Computed values

crystal & symmetry & case & theory & isotropic average of the lattice thermal conductivity κ$_{l}$ at 300 K from MLP-based BTE calculations [W m-1 K-1] & largest eigenvalue of the κ$_{l}$ tensor at 300 K (MLIP + BTE) [W m-1 K-1] & phonon thermal conductivity κ$_{ph}$ in the direction where it is lowest, from the Boltzmann equation with an ML potential at 300 K [W m-1 K-1] & lattice thermal conductivity anisotropy ratio κ$_{max}$/κ$_{min}$ at 300 K (BTE, machine-learned potential) & MLIP-BTE average κ$_{lat}$ at 300 K with no isotope scattering [W m-1 K-1] & average phonon linewidth-to-frequency ratio at 300 K from the Boltzmann transport equation with a machine-learned interatomic potential [%] \\
\hline
MgNiO2 & P4/mmm & temperature: 300 & Boltzmann equation in PET-OMat, on a structure that the potential relaxed and DFT didn't & 23.32 & 23.87 & 22.22 & 1.07 & 24.08 & 1.46 \\
Cs$_{2}$Ba$_{2}$ZrSb$_{2}$Te$_{2}$ & P2$_{1}$/c, No. 14 & temperature: 300 & Boltzmann equation in PET-MAD, on a structure that the potential relaxed and DFT didn't & 0.26 & 0.30 & 0.23 & 1.28 & 0.27 & 5.17 \\
Ba$_{5}$Hf$_{2}$W$_{2}$O$_{15}$ (barium hafnium tungsten oxide) & P$\bar{3}$m1, No. 164 & temperature: 300 & Boltzmann equation in PET-MAD, on a structure that the potential relaxed and DFT didn't & 3.31 & 3.92 & 2.07 & 1.90 & 3.37 & 1.90 \\
Mg$_{2}$ZnO$_{3}$ (magnesium zinc oxide) & P$\bar{3}$m1, No. 164 & temperature: 300, grain: 20 & Boltzmann equation in PET-MAD, on a structure that the potential relaxed and DFT didn't & 11.71 & 13.22 & 8.69 & 1.52 & 12.11 & 2.04 \\
Mg$_{3}$TeO$_{6}$ & R$\bar{3}$, No. 148 & temperature: 300 & Boltzmann equation in PET-MAD, on a structure that the potential relaxed and DFT didn't & 7.98 & 8.23 & 7.49 & 1.10 & 8.08 & 1.68 \\
YBO$_{3}$ & Cmcm, No. 63 & temperature: 300 & Boltzmann equation in PET-MAD, on a structure that the potential relaxed and DFT didn't & 6.56 & 7.38 & 5.79 & 1.27 & 6.58 & 1.66 \\
Li$_{2}$CuAs (lithium copper arsenide) & F$\bar{4}$3m, No. 216 & temperature: 300 & Boltzmann equation in PET-MAD, on a structure that the potential relaxed and DFT didn't & 2.81 & 2.81 & 2.81 & 1.00 & 2.85 & 3.21 \\
Ba4Al6O12Te & I-43m & temperature: 300 & Boltzmann equation in PET-MAD, on a structure that the potential relaxed and DFT didn't & 3.41 & 3.41 & 3.41 & 1.00 & 3.43 & 1.60 \\